{"compound": "bixbyite In2O3", "system": "Te_{O}, charge +1, spin 1/2, about C1 symmetry, nucleus: In with 5 O at 2.08 to 2.28 Å and 1 Te at 3.06 Å, 3.06 Å from the atom with the most spin", "method": "PBEsol on HSE06 geometries", "remark": "this charge is never the stable one; the isotropic part lacks core polarization", "isotropic hyperfine coupling constant a_iso for ¹¹⁵In [MHz]": 632, "anisotropic ¹¹⁵In hyperfine interaction constant b (A∥ = a + 2b) [MHz]": 19.3}